DFT results

Crystal	Space group	Case	Theory	Theoretical electronic band gap [eV]
monoclinic Ag₂SnTeSe₂	Cc, No. 9	-	HSE06	0.70
Li2FeTiO4	Cm	-	r2SCAN	0.26
tetragonal Ga₄SnSb₂Se	I4̄2m, No. 121	-	HSE06	0.45
orthorhombic Fe₃B	Pnma, No. 62	-	r2SCAN	0.00
CuBe2GaSe4	I-42m	-	HSE06	2.78
cubic Ba-Cd compound BaCd	Pm3̄m, No. 221	-	r2SCAN	0.00
cubic Cs₂B₁₂H₁₂	Fm3̄, No. 202	-	HSE06	6.47
orthorhombic BaSbO₂I	Cmcm, No. 63	-	HSE06	3.56
Mg5Pd	P-62m	-	r2SCAN	0.00
rhombohedral GeAs₂Te₄	R3̄m, No. 166	NSP calculation	r2SCAN+rVV10	0.28
Ga4TiO8	C2/m	-	HSE06	4.31
Ba4Ga3Si	Pmm2	-	r2SCAN	0.00
elpasolite Rb₂KGaF₆	-	-	HSE06	8.46
cubic Hf₃SiO₈	P4̄3m, No. 215	-	HSE06	6.03
WMn	Pm-3m	-	r2SCAN	0.00
L10 TiGa	-	-	r2SCAN	0.00
O'3-NaNiO2	C2/m	-	r2SCAN	0.21
triclinic Ag₄TeSe₂	P1, No. 1	-	HSE06	0.86
monoclinic Li₆NBr₃	P2₁/c, No. 14	-	r2SCAN	2.89
orthorhombic zinc beryllium oxide Zn₂BeO₃	Imm2, No. 44	-	HSE06	3.57
Hf2Ni3Si	P63/mmc	-	r2SCAN	0.00
orthorhombic Sc₄SiS₂	Pnma, No. 62	NSP calculation	r2SCAN	0.00
tetragonal Ga₂SiTe	I4̄2d, No. 122	-	HSE06	1.45
monoclinic tantalum niobium vanadium oxide Ta₃NbV₄O₂₀	Pm, No. 6	-	r2SCAN	2.49
hexagonal yttrium nickel aluminum selenide Y₃NiAlSe₇	P6₃, No. 173	-	HSE06	2.33
tetragonal LiAlGeSe₄	I4̄, No. 82	-	HSE06	2.73
monoclinic Zn₂GeSiN₄	P2₁, No. 4	-	HSE06	4.13
trigonal Ba₂H₃Br	P3̄m1, No. 164	-	HSE06	3.09
rhombohedral calcium zirconium oxide CaZrO₃	R3c, No. 161	-	r2SCAN0	7.25
Th3Bi2N2	C2/m	-	HSE06	0.00
hexagonal lanthanum cobalt boride LaCo₄B	P6/mmm, No. 191	-	r2SCAN	0.00
tetragonal Al₂SiTe	P4̄m2, No. 115	-	HSE06	0.90